Task: estimate the PBE0-D3(BJ) result for the gas-phase reaction PtCl2(tmeda) → PtCl2 + tmeda (tmeda: tetramethylethylenediamine).
Answer: Pt-N distance to the leaving ligand in the reactant 2.089 Å, total Wiberg-Mayer bond order to the leaving ligand 0.75, Bader charge on the leaving ligand in the reactant 0.45 e and electronic dissociation energy to unrelaxed fragments 510 kJ/mol